When Al3F12Fr2Li (R-3m, no. 166) is calculated with r²SCAN, the electron effective mass is 0.46 m_e.
When CuTcO4Br (P-1) is calculated with r²SCAN, the electron effective mass is 6.80 m_e.
When Ba2Bi2Zn (Ibam, no. 72) is calculated with r2SCAN+rVV10, the electron effective mass is 0.78 m_e.
We ran r2SCAN+rVV10 on Br8Ca3Ge (R-3m, no. 166) and found that its electron effective mass is 0.70 m_e.